DFT results

r2SCAN+U predicts that NaMoO2 in P6_3/mmc (temperature: 300) has a four-phonon scattering fraction for heat-carrying modes at room temperature from the Boltzmann transport equation with r2SCAN+U of 16.3 % and a phonon mean free path at 50% cumulative lattice thermal conductivity at room temperature (BTE, r2SCAN+U) of 27.4 nm. r²SCAN predicts that LaPd2Cd3 in P6/mmm has a density of 8.85 g/cm³, an energy above the convex hull of competing phases of 44 meV per atom, an energy of cohesion of 3.09 eV/atom and a DOS(EF) of 0.70 per eV per atom.